Calculations on As substituting for S (site 1 of 2) in CdS (Pmmn) (1 in 12) with HSE06 yield a calculated largest gap near EF of 1.371 eV and a calculated occupied-unoccupied gap of 0.000 eV. Experimentally, undoped CdS (greenockite, P63mc) has a band gap of 2.4 eV.
Calculations on a Ge substitutional on Mg (Ge_Mg) (site 2 of 2) in Mg2O4Si (P-3m1) (on 1 of 12 sublattice sites) with r²SCAN yield a calculated largest gap near EF of 3.748 eV and a calculated occupied-unoccupied gap of 3.748 eV. In experiments on undoped Mg2O4Si (forsterite, Pnma), the band gap is 7.8 eV.
Calculations on a Te substitutional on S (Te_S) in Rb2S4Zn3 (Ibam) (on 1 of 16 sublattice sites) with M08-SO yield a calculated largest gap near EF of 5.049 eV and a calculated occupied-unoccupied gap of 5.049 eV.
Calculations on S substituting for Se in GaPSe4 (P-42c) (1 in 32) with r²SCAN+D3(BJ)-ATM yield a calculated largest gap near EF of 1.747 eV and a calculated occupied-unoccupied gap of 1.747 eV.
Calculations on an Ag substitutional on Mg (Ag_Mg) in rutile F2Mg (on 1 of 8 sublattice sites) with HSE06 yield a calculated largest gap near EF of 4.146 eV, a calculated occupied-unoccupied gap of 2.458 eV, a net spin magnetisation per cell of 1 Bohr magnetons and a largest single-site spin moment (m_max) of 0.688 Bohr magnetons. In the lab, undoped F2Mg (P42/mnm) shows a band gap of 12.0 eV.
With r²SCAN0, we obtain for a neutral P-on-As antisite defect (P_As) (site 5 of 5) in ordered AlP0.125As0.625Sb0.25 (Pm) (48 atoms per supercell) a calculated largest gap near EF of 2.402 eV and a calculated occupied-unoccupied gap of 2.402 eV.
With HSE06, we obtain for a neutral H interstitial in HgZn2Te3 (C2) (24-atom cell) a calculated largest gap near EF of 0.867 eV and a calculated occupied-unoccupied gap of 0.000 eV.
With r²SCAN, we obtain for a neutral Zn vacancy (site 8 of 8) in Zn8SSe7 (P3m1) (48-atom cell) a calculated largest gap near EF of 1.860 eV and a calculated occupied-unoccupied gap of 0.000 eV.
Calculations on a S substitutional on P (S_P) (next to 1 B) in AlBInP3 (P3m1) (on 1 of 27 sublattice sites) with HSE06 yield a calculated largest gap near EF of 0.992 eV and a calculated occupied-unoccupied gap of 0.000 eV.
With HISS, we obtain for a 2D sheet of Ga2S3 a calculated largest gap near EF of 3.456 eV and a calculated occupied-unoccupied gap of 3.456 eV.
Calculations on GeHfO8Ti2 (Pm) with DD-PBE0 yield a calculated largest gap near EF of 5.580 eV and a calculated occupied-unoccupied gap of 5.580 eV.
With evGW0@r²SCAN, we obtain for a Sb substitutional on As (Sb_As) (site 5 of 5) in ordered In0.625Al0.375P0.375As0.625 (Pm) (on 1 of 10 sublattice sites) a calculated largest gap near EF of 1.408 eV and a calculated occupied-unoccupied gap of 1.408 eV.